| compound | space group | case | functional | remark | result |
|---|---|---|---|---|---|
| SnSi<sub>4</sub>Ge<sub>2</sub>C | Pm, monoclinic | - | PET-MAD-S 1.6 (machine-learned potential) | - | Voigt–Reuss–Hill shear modulus 51.73 GPa; VRH Young's modulus 128.4 GPa; frequency of the highest optical mode at Γ in the computed cell 747.5 cm-1; ΔE<sub>mix</sub> vs. Pm SnSi<sub>6</sub>C and Pm SnGe<sub>6</sub>C -5.719 meV/atom; Voigt-Reuss-Hill Poisson ratio ν<sub>VRH</sub> 0.242; longitudinal wave speed c<sub>L</sub> in a polycrystal 6.064 km s⁻¹ |
| Al<sub>2</sub>BaTe<sub>4</sub> | I422, tetragonal | - | PBEsol | without LO-TO splitting | top zone-centre optical mode 343 cm-1 |
| ZnIn4As4S | R3m | - | r2SCAN | - | lowest ω<sub>opt</sub>(Γ) (< 0 if imaginary) 32.23 cm-1 |
| AlYF<sub>6</sub> | Fm-3m, cubic | -1.5% biaxial strain in the (001) plane | r2SCAN | - | lowest ω<sub>opt</sub>(Γ) (< 0 if imaginary) -82.67 cm-1; average electronic part of the relative permittivity 1.896; n<sub>∞</sub> (orientational average) 1.377; Δn (n<sub>e</sub> − n<sub>o</sub>) 0.002 |
| AlInS<sub>3</sub> | C2/m, monoclinic | - | MACE-MPA-0+D3(BJ) (machine-learned potential) | - | Voigt–Reuss–Hill shear modulus 18.77 GPa; VRH Young's modulus 48.23 GPa; Voigt-Reuss-Hill Poisson ratio ν<sub>VRH</sub> 0.284 |
| Al<sub>9</sub>MoNb<sub>2</sub> | Fmmm, orthorhombic | - | r2SCAN | - | formation energy from the elements -0.4 eV/atom |
| HfZrGe<sub>2</sub>O<sub>8</sub> | Immm, orthorhombic | at 5 GPa | HSE06 | - | computed electronic band gap 3.4 eV |
| Hg<sub>3</sub>CdTe<sub>3</sub>Se | Cm, monoclinic | - | LDA | - | frequency of the highest optical mode at Γ in the computed cell 181.2 cm-1; ΔE<sub>mix</sub> vs. I-42m CdHg<sub>3</sub>Se<sub>4</sub> and I-42m CdHg<sub>3</sub>Te<sub>4</sub> 5.513 meV/atom |